Calculated properties

[r²SCAN] AlGa3P2AsSb [Pmm2] (remark: doubtful): m_e* = 0.18 m_0
[SCAN] Pb2Cd2S3Te [Cm]: m_e* = 0.26 m_0
[r²SCAN+D3(BJ)-ATM] K2ThSnSeS3 [Pm]: m_e* = 0.86 m_0
[HISS] CdPb3Se3Te [R3m] (remark: doubtful): m_e* = 0.26 m_0